DFT results

We ran r²SCAN+rVV10 on Ga2BiAs (No. 122) (remark: with spin-orbit coupling) and found that its energy above competing phases is 50 meV/atom. When Pb15ZnZr16O48 (Imm2) is calculated with DFT-HSE06 (remark: with spin-orbit coupling), the energy above competing phases is 75 meV/atom. When Y4HfN4 (No. 166) is calculated with DFT-r2SCAN (remark: with spin-orbit coupling), the energy above competing phases is 61 meV/atom. When AgZn2InPo4 (I-42m) is calculated with r²SCAN+rVV10 (remark: with spin-orbit coupling), the energy above competing phases is 46 meV/atom. When Ta2NiAs (No. 11) is calculated with DFT-r2SCAN (remark: with spin-orbit coupling), the energy above competing phases is 32 meV/atom. When PrPaO4 (No. 141) is calculated with DFT-r2SCAN (remark: with spin-orbit coupling), the energy above competing phases is 31 meV/atom. We ran r²SCANh on Y17Bi6AlO36 (No. 1) (remark: with spin-orbit coupling) and found that its energy above competing phases is 132 meV/atom. We ran DFT-r2SCAN on Bi5Pt2O12 (C2/m) (remark: with spin-orbit coupling) and found that its energy above competing phases is 59 meV/atom.